[r²SCAN+rVV10] As₄Se₄ (space group P2₁/c), (1 0 2̄) face: surface energy = 0.19 J/m²
[DFT-PBEsol] Sn₃Zr₅ (space group P6₃/mcm), (0001) face: surface energy = 1.69 J/m²